Simulation summary

[r²SCAN on HSE06 geometries] zinc-blende Si0.5Ge0.5, Fe replacing Si, an ordered alloy, charge 0, spin 2, about C3v symmetry, nucleus: Si with 4 Ge at 2.40 to 2.42 Å, 3.92 Å from the atom with the most spin, mean of 3 alike (remark: a mean over unlike nuclei or directions): spin-up minus spin-down electron count in the atom's Voronoi cell = 0.015 electrons
[HSE06] rutile SnO2, N–N defect pair (N(O)–N(O)), charge -1, spin 1/2, about Cs symmetry, nucleus: Sn with 1 N at 2.01 Å and 5 O at 2.09 to 2.10 Å, 3.57 Å from the atom with the most spin: spin-up minus spin-down electron count in the atom's Voronoi cell = -0.001 electrons, PAW-sphere s spin population of the atom = -0.001 electrons, site-projected net spin of p character (PAW sphere) = -0.001 electrons
[DD-PBE0 on HSE06 geometries] diamond cubic Si [Fd-3m], Zn on Si's site next to interstitial Cr, charge 0, spin 2, about Cs symmetry, nucleus: Si with 4 Si at 2.33 to 2.41 Å and 1 Cr at 2.55 Å, 2.55 Å from the atom with the most spin: spin-up minus spin-down electron count in the atom's Voronoi cell = 0.069 electrons
[PBEsol on HSE06 geometries] α-Al2O3 [R-3c], Mn on Al's site, charge +1, spin 3/2, about C3 symmetry, nucleus: Al with 6 O at 1.85 to 1.96 Å, 3.28 Å from the atom with the most spin, mean of 3 alike: spin-up minus spin-down electron count in the atom's Voronoi cell = 0.004 electrons
[HSE06] Ge, vanadium interstitial, at the measured lattice, charge +2, spin 3/2, about Td symmetry, nucleus: Ge with 4 Ge at 2.44 to 2.52 Å and 1 V at 2.58 Å, 2.58 Å from the atom with the most spin, mean of 4 alike: spin-up minus spin-down electron count in the atom's Voronoi cell = 0.005 electrons, PAW-sphere s spin population of the atom = -0.005 electrons, site-projected net spin of p character (PAW sphere) = -0.021 electrons, d-projected spin magnetization within the atom's PAW sphere = 0.010 electrons
[HSE06] cubic In2O3, Se replacing O, charge +1, spin 1/2, about C1 symmetry, nucleus: In with 5 O at 2.09 to 2.24 Å and 1 Se at 2.90 Å, 2.9 Å from the atom with the most spin (remark: this charge is never the stable one): spin-up minus spin-down electron count in the atom's Voronoi cell = 0.033 electrons, PAW-sphere s spin population of the atom = 0.002 electrons, site-projected net spin of p character (PAW sphere) = 0.006 electrons, d-projected spin magnetization within the atom's PAW sphere = 0.007 electrons
[r²SCAN on HSE06 geometries] 4H-SiC, complex of As replacing Si and vanadium replacing Si, 4H polytype, charge 0, spin 1, on the hexagonal site of Si and the quasi-cubic site of Si, about Cs symmetry, nucleus: Si with 4 C at 1.84 to 1.90 Å, 3.09 Å from the atom with the most spin, mean of 2 alike: spin-up minus spin-down electron count in the atom's Voronoi cell = 0.011 electrons
[HSE06] monoclinic Ga2O3, Mo replacing Ga, charge 0, spin 3/2, on the Ga site with 6 O at a mean 2.00 Å, about Cs symmetry, nucleus: Mo with 6 O at 2.06 to 2.13 Å, part of the defect and with the most spin: spin-up minus spin-down electron count in the atom's Voronoi cell = 2.453 electrons, PAW-sphere s spin population of the atom = 0.010 electrons, site-projected net spin of p character (PAW sphere) = -0.003 electrons, d-projected spin magnetization within the atom's PAW sphere = 2.192 electrons, f-projected spin magnetization within the atom's PAW sphere = 0.002 electrons
[r²SCAN on HSE06 geometries] m-HfO2, C–La defect pair (C(O)–La(Hf)), charge +2, spin 1/2, on the O site with 3 Hf at a mean 2.08 Å, about C1 symmetry, nucleus: La with 7 O at 2.23 to 2.90 Å, part of the defect, 3.22 Å from the atom with the most spin: spin-up minus spin-down electron count in the atom's Voronoi cell = 0.012 electrons
[PBEsol on HSE06 geometries] InP, As replacing In, charge +1, spin 1/2, about Td symmetry, nucleus: In with 4 P at 2.55 to 2.56 Å, 6.47 Å from the atom with the most spin, mean of 12 alike: spin-up minus spin-down electron count in the atom's Voronoi cell = 0.000 electrons
[PBEsol on HSE06 geometries] antiferrodistortive TiSrO3, Co replacing Ti, charge -1, spin 2, about C1 symmetry, nucleus: Co with 6 O at 1.85 to 2.03 Å, part of the defect and with the most spin (remark: the ground state is unsure; some of the distortion may be the host's own): spin-up minus spin-down electron count in the atom's Voronoi cell = 2.891 electrons
[r²SCAN on HSE06 geometries] GaP, Sn replacing P, charge 0, spin 1/2, about C1 symmetry, nucleus: Ga with 3 P at 2.35 to 2.36 Å and 1 Sn at 2.52 Å, 2.52 Å from the atom with the most spin: spin-up minus spin-down electron count in the atom's Voronoi cell = 0.002 electrons
[DD-PBE0 on HSE06 geometries] sinoite (Si2N2O), Co replacing Si, charge 0, spin 5/2, about C1 symmetry, nucleus: Si with 1 O at 1.60 Å and 3 N at 1.72 to 1.73 Å, 3.21 Å from the atom with the most spin: spin-up minus spin-down electron count in the atom's Voronoi cell = 0.012 electrons
[DD-PBE0 on HSE06 geometries] ZnO, Ag–In defect pair (Ag(Zn)–In(Zn)), charge +1, spin 1/2, about C1 symmetry, nucleus: Zn with 4 O at 1.95 to 1.99 Å, 3.05 Å from the atom with the most spin: spin-up minus spin-down electron count in the atom's Voronoi cell = 0.005 electrons
[PBEsol on HSE06 geometries] cubic Y2O3 [Ia-3], F on O's site next to Hf on Y's site, charge -2, spin 1, on the Y site with 6 O at a mean 2.28 Å, about C1 symmetry, nucleus: Y with 6 O at 2.28 to 2.35 Å, 3.75 Å from the atom with the most spin: spin-up minus spin-down electron count in the atom's Voronoi cell = 0.163 electrons
[PBEsol on HSE06 geometries] zircon-type ZrSiO4, F–vacancy defect pair (F(O)–V(O)), charge -2, spin 1/2, about Cs symmetry, nucleus: Zr with 6 O at 2.11 to 2.33 Å and 1 F at 2.26 Å, 3.38 Å from the atom with the most spin: spin-up minus spin-down electron count in the atom's Voronoi cell = 0.052 electrons
[r²SCAN on HSE06 geometries] cubic C [No. 227], Al-vacancy complex (Al(C)–V(C)), charge -2, spin 1/2, about C2h symmetry, nucleus: C with 4 C at 1.53 to 1.55 Å, 2.45 Å from the atom with the most spin, mean of 4 alike: spin-up minus spin-down electron count in the atom's Voronoi cell = 0.012 electrons
[DD-PBE0 on HSE06 geometries] MgO, Ni replacing Mg, charge +1, spin 1/2, about D4h symmetry, nucleus: Ni with 6 O at 1.94 to 2.13 Å, part of the defect and with the most spin: spin-up minus spin-down electron count in the atom's Voronoi cell = 1.002 electrons
[DD-PBE0 on HSE06 geometries] HfZrO4 [Pc], F on O's site next to Ti on Hf's site, polar orthorhombic phase, Hf and Zr in alternate (001) planes, charge -1, spin 1, on the O site with 2 Hf and 1 Zr at a mean 2.11 Å, about C1 symmetry, nucleus: Hf with 7 O at 2.06 to 2.22 Å, 3.38 Å from the atom with the most spin: spin-up minus spin-down electron count in the atom's Voronoi cell = 0.009 electrons
[r²SCAN on HSE06 geometries] AlN, Ca–Zr defect pair (Ca(Al)–Zr(Al)), charge -1, spin 1/2, about Cs symmetry, nucleus: Zr with 5 N at 2.07 to 2.73 Å, part of the defect and with the most spin: spin-up minus spin-down electron count in the atom's Voronoi cell = 0.514 electrons
[r²SCAN on HSE06 geometries] m-ZrO2, F–Nb defect pair (F(O)–Nb(Zr)), charge +1, spin 1/2, on the O site with 3 Zr at a mean 2.09 Å, about C1 symmetry, nucleus: Zr with 7 O at 2.05 to 2.26 Å, 3.4 Å from the atom with the most spin: spin-up minus spin-down electron count in the atom's Voronoi cell = 0.004 electrons
[r²SCAN on HSE06 geometries] GaN, W replacing Ga, charge +2, spin 1/2, about Cs symmetry, nucleus: W with 4 N at 1.91 to 1.94 Å, part of the defect and with the most spin: spin-up minus spin-down electron count in the atom's Voronoi cell = 0.679 electrons
[PBEsol on HSE06 geometries] hexagonal La2O3 [P-3m1], N on O's site next to Si on La's site, charge +1, spin 1/2, on the O site with 6 La at a mean 2.73 Å, about Cs symmetry, nucleus: La with 6 O at 2.39 to 2.73 Å and 1 N at 2.41 Å, 2.41 Å from the atom with the most spin (remark: this charge is never the stable one): spin-up minus spin-down electron count in the atom's Voronoi cell = 0.065 electrons
[DD-PBE0 on HSE06 geometries] zircon-type HfSiO4, P–Ti defect pair (P(Si)–Ti(Hf)), charge -3, spin 1, about C1 symmetry, nucleus: Si with 4 O at 1.65 to 1.74 Å and 1 P at 2.33 Å, 3.53 Å from the atom with the most spin: spin-up minus spin-down electron count in the atom's Voronoi cell = 0.005 electrons